First-principles data

| Crystal | Space group | Case | Functional | Remark | Result |
|---|---|---|---|---|---|
| monoclinic NiCoO2 | No. 10 | -2.4% isotropic strain within the (001) plane | LDA | - | volume per atom 8.3 Å3/atom |
| trigonal GaSrGeH | No. 156 | under biaxial strain of +2% in the (10-10) plane, other dimensions fixed | PBE | - | calculated E_g 0.18 eV |
| trigonal BiGaInAg9 | No. 156 | - | PBEsol | - | density of states N(E) averaged over approximately E_F ± 0.4 eV 0.334 states/eV per atom |
| Al4Se3S | P3m1 | on the lattice of Ga4Se3S | GW (G0W0@PBE) | - | calculated smallest direct gap 2.941 eV |
| monoclinic Hf2CaBaO6 | No. 6 | [010] axis strained uniaxially by +2.25% | PBEsol | doubtful | harmonic mean of the directional hole effective masses 1.502 m_0 |
| trigonal SnVSe4 | No. 164 | - | LDA | - | density of states N(E) averaged over approximately E_F ± 0.2 eV 0.461 states/eV per atom; DOS spin polarization near E_F 63.49 %; max. atomic spin moment m_s 1.176 μ_B |
| rhombohedral CdPbTe2 | No. 160 | - | HSE06@PBE | - | calculated E_g 0.95 eV |
| tetragonal CSi9 | No. 82 | - | r²SCAN | - | volume per atom 17.6 Å3/atom |